First-principles data

Q: What does PET-OMat-S+D3(BJ) (machine-learned potential) give for monoclinic KSbSe2 in P2/c?
A: The ΔE_f is -0.70 eV per atom.